* MgZnSe2 (Pna21), (010) surface, 8.2 Å film: optB88-vdW calculated lowest direct band-gap energy E$_{dir}$ 2.680 eV
* monoclinic HfS$_{2}$Cl$_{2}$ (C2/m): rev-vdW-DF2 formation energy from the elements -1.57 eV per atom